Crystal	Space group	System	Theory	Remark	Result
amorphous SiO$_{2}$ with 4.1 OH/nm²	-	tricarbonyl(1,3-cyclohexadiene)ruthenium adsorbed on a full inhibitor layer of (dimethylamino)trimethylsilane (bound by SiMe3(NMe2) + H* → SiC3H9* + C2H7N; 2.8 per nm²), 1.45 nm² cell	transition-state theory on r2SCAN+rVV10	not checked against measurements; one patch of a glass that a learned potential made; the slab has a lower form; with estimated vibrations	common logarithm of k$_{des}$ in s⁻¹ for the molecularly adsorbed species leaving intact at 150 °C 12.8
gas-phase reaction Pt(acac)2 → Pt(acac) + acac	-	acac: acetylacetonate	r2SCAN-D4//PBE0-D3(BJ)	not checked against measurements	Δ$_{r}$H(298 K) 476.9 kJ mol⁻¹
the gas-phase ion-pair formation e⁻ + CuCl(OH) → CuCl⁺ + OH⁻ + e⁻	-	-	r2SCAN-D4//ωB97X-D3(BJ)	not checked against measurements	thermochemical threshold at 0 K 11.25 eV
purple plague (Al$_{2}$Au)	Fm$\bar{3}$m	-	PBEsol	not checked against measurements	areal ballistic conductance for transport normal to the (001) plane 0.744 ×10¹⁵ S/m²; areal ballistic conductance for transport normal to the (110) plane 0.721 ×10¹⁵ S/m²; areal ballistic conductance for transport normal to the (111) plane 0.764 ×10¹⁵ S/m²; direction-averaged specific Sharvin conductance 0.744 ×10¹⁵ S/m²
gas-phase oxidative insertion of Ru(tmm)(CO)$_{2}$ into Si$_{2}$H$_{6}$ to form Ru(SiH$_{3}$)$_{2}$(tmm)(CO)$_{2}$	-	tmm: trimethylenemethane	ωB97X-D3(BJ)	-	Hirshfeld charge q_Ru in reactant 1 0.34 e; r_Si–Si (reacting bond, reactant 2) 2.33 angstrom; bond order (Mayer) of the second reactant's Si-Si bond involved in the reaction 0.95; Si Hirshfeld charge (reaction site, second reactant) 0.2 e
an O vacancy near the interface of amorphous SiO2 on amorphous InGaZnO4 (model 2)	-	4.4 Å into the amorphous SiO2 from interface 2, at a site bonded to 2 Si	HSE06	one site in one model; one charge is only metastable; this method missed its lab check	Fermi level above the amorphous InGaZnO$_{4}$ VBM at which charge states +2 and +1 have equal formation energy 2.73 eV; CTL (+2/+1) depth below the a-InGaZnO$_{4}$ CBM -0.11 eV; Fermi level above the amorphous SiO$_{2}$ VBM at which charge states +2 and +1 have equal formation energy 3.70 eV; CTL (+2/+1) depth below the a-SiO$_{2}$ CBM 3.77 eV
gas-phase dissociation GaCl2(OtBu) → GaCl2 + OtBu	-	-	r2SCAN-D4//ωB97X-D3(BJ)	not checked against measurements	bond dissociation energy D_0 3.53 eV
near-interfacial V_O in an amorphous HfO$_{2}$/In$_{2}$O$_{3}$ bilayer, both layers amorphous	-	1.3 Å into the amorphous In2O3 from interface 1, total charge +1, reaction: H in the O vacancy → the vacancy + H on a nearby anion	HISS + transition-state theory with a kT/h prefactor	one path at one site in one model; may include a change elsewhere in the stack; not checked against measurements	log₁₀ of the forward reaction rate (s⁻¹) including zero-point energy at 125 °C -8.1; log₁₀ of the forward reaction rate (s⁻¹) including zero-point energy at 400 °C 0.7
reaction CoCl$_{2}$(PH$_{3}$)(g) → CoCl$_{2}$(g) + PH$_{3}$(g)	-	-	PBE0-D3(BJ)//ωB97X-D3(BJ)	not checked against measurements	bond dissociation energy D_0 0.75 eV
bimolecular gas-phase exchange RuCl2(CO)3 + AlH3 → RuHCl(CO)3 + AlH2Cl	-	-	transition-state theory with Eckart tunneling on PBE0-D3(BJ)//ωB97X-D3(BJ)	not checked against measurements; in ωB97M-V at 300 °C it's limited by collisions, so only an upper bound; overstated, as the saddle lies below the reactants; the pair may be trapped as a complex	log10 of the bimolecular rate constant in cm³/(molecule·s) at 100 °C (high-pressure limit) -9.4; log10 of the bimolecular rate constant in cm³/(molecule·s) at 200 °C (high-pressure limit) -9.3; log10 of the bimolecular rate constant in cm³/(molecule·s) at 300 °C (high-pressure limit) -9.3; log10 of the bimolecular rate constant in cm³/(molecule·s) at 400 °C (high-pressure limit) -9.2
TaN	P$\bar{6}$m2	freestanding NW (wire axis ∥ [2$\bar{1}$$\bar{1}$0], D = 0.92 nm), 18 atoms per repeat, as Ta9N9, 300 K, current along the wire	PBEsol on rescaled r2SCAN geometries	not checked against measurements; functionals differ widely on its moments; another spin state competes	G$_{ball}$ 4.24 G₀; conductance per unit cross-section in the ballistic limit 0.502 ×10¹⁵ S/m²; ballistic conductance per unit area relative to bulk 10.8; σ/σ$_{bulk}$ (same constant τ) 11.1; percentage of ballistic conductance carried by majority-spin electrons 53 %
O_i defect in amorphous In-Ga-Zn oxide, cation ratio In:Ga:Zn = 1:3:6	-	charge -2, as an oxide ion, with O bonded to Ga at 1.93 Å, Zn at 2.02 Å, Zn at 2.03 Å, Zn at 2.22 Å	r2SCAN	a learned potential made the glass	harmonic wavenumber of the highest localised defect vibration (host immobilised) 496 cm^-1; QTAIM charge of that O atom -1.32 e
SiF$_{2}$/fluorinated m-HfO$_{2}$($\bar{1}$11) (18.3 F nm⁻²)	-	coverage 0.76 per nm², intact	r2SCAN+rVV10	the surface is metastable, as it has a lower form; a bond of the surface opens	shortest bond from adsorbate F to surface Hf 2.18 angstrom; shortest bond from adsorbate Si to surface F 1.92 angstrom; largest Δr(Si–F) upon adsorption 0.185 angstrom
4H-SiC	P63mc	Mn on Si's site, 4H polytype, quasi-cubic (k) Si site, charge +1, 2 unpaired electrons	r2SCAN	-	d_Mn–C (4 nearest C) 1.91 angstrom; radial force constant k$_{r}$ between Mn and each of its 4 nearest C neighbours 10.1 eV/Å²
gas-phase dissociative ionization e⁻ + Sn(O)Me2 → Sn(O)Me⁺ (rearranged) + CH3 + 2 e⁻	-	-	CCSD(T)//ωB97X-D3(BJ)	not checked against measurements	thermochemical threshold at 0 K 7.77 eV
gas-phase dissociative electron attachment e⁻ + GeCl4(NMe3) → GeCl4⁻ + NMe3	-	-	r2SCAN-D4//ωB97X-D3(BJ)	not checked against measurements	thermochemical threshold at 0 K -1.83 eV